Crystal & Symmetry & System & Method & Remark & Result \\
\hline
Fe5Ge & P-3m1 & interstitial P & r²SCAN & with the framework broken & single-atom phosphorus binding energy in the host -2.19 eV \\
monoclinic Ag6Al3Mg(001) slab & #11 & - & r²SCAN & - & WF 4.27 eV \\